Crystal	System	Functional	Remark	Shortest S–Zn bond length [Å]	Longest S–Zn bond [Å]
zinc-blende ZnS(110), with one H2S for each top Zn, a third of them split into SH and H	surface S atom (bonded to 4 Zn; 3.8 Å below the surface's top heavy atom)	r2SCAN+rVV10	the surface is metastable, as it has a lower form	2.31	2.36